Calculated properties

## O vacancy with 2 H atoms added near the interface between SiO$_2$ and GaN(1-100), 0.7 Å from interface 1 on the amorphous SiO$_2$ side
DFT (r2SCAN) results
remark: one site in one model; not checked against measurements
binding energy (positive if bound) relative to 2 separate atoms of interstitial H 4.6 Å into the amorphous SiO2 (Fermi level at the CBM of GaN): 1.24 eV